GGA-PBEsol gives Al1 Ga2 In1 O6 (space group Cm) an average distance from Al to its 4 nearest neighbors of 1.796 Å and an average distance from In to its 4 nearest neighbors of 2.128 Å.
GGA-PBEsol predicts that Al1 As3 Ga1 In1 (space group P1) has an average distance from Al to its 4 nearest neighbors of 2.464 Å.
GGA-PBEsol gives In8Al3GaP12 (space group P1) an average distance from Al to its 4 nearest neighbors of 2.391 Å.
GGA-PBEsol predicts that Al1 As4 In5 Sb2 (space group C222) has an average distance from Al to its 4 nearest neighbors of 2.500 Å.
GGA-PBE gives Al2 B2 Ga1 N6 Sc1 (space group Cm) an average distance from Al to its 4 nearest neighbors of 1.907 Å and an average distance from Sc to its 4 nearest neighbors of 2.054 Å.
GGA-PBE predicts that ScAlGa6O12 (space group P1) has an average distance from Al to its 4 nearest neighbors of 1.788 Å.
GGA-PBE gives GaAl4BAs6 (space group Cm) an average distance from Al to its 4 nearest neighbors of 2.464 Å and an average distance from B to its 4 nearest neighbors of 2.223 Å.
GGA-PBE gives Al1 In1 N2 (space group Pm) an average distance from Al to its 4 nearest neighbors of 1.959 Å.
GGA-PBEsol predicts that Al1 Ga3 O6 (space group Cm) has an average distance from Al to its 4 nearest neighbors of 1.900 Å and an average distance from Ga to its 4 nearest neighbors of 1.884 Å.
GGA-PBEsol gives Al1 Ga1 In1 N6 Sc3 (space group Cm) an average distance from Al to its 4 nearest neighbors of 1.945 Å and an average distance from Sc to its 4 nearest neighbors of 2.084 Å.
r²SCAN gives Al1 As2 Ga2 In3 P4 (space group Cm) an average distance from Al to its 4 nearest neighbors of 2.419 Å and an average distance from In to its 4 nearest neighbors of 2.564 Å.
GGA-PBEsol predicts that Al3GaP3As (space group Amm2) has an average distance from Al to its 4 nearest neighbors of 2.388 Å.
r²SCAN gives InAlGaSbAs2 (space group C2) an average distance from Al to its 4 nearest neighbors of 2.533 Å and an average distance from Ga to its 4 nearest neighbors of 2.535 Å.
GGA-PBEsol predicts that Al5InAs4Sb2 (space group C222) has an average distance from Al to its 4 nearest neighbors of 2.546 Å.
GGA-PBE predicts that In2GaScAl2N6 (space group Cm) has an average distance from Al to its 4 nearest neighbors of 1.936 Å and an average distance from Sc to its 4 nearest neighbors of 2.145 Å.
GGA-PBEsol predicts that Al2 As1 Ga2 P3 (space group Amm2) has an average distance from Al to its 4 nearest neighbors of 2.387 Å.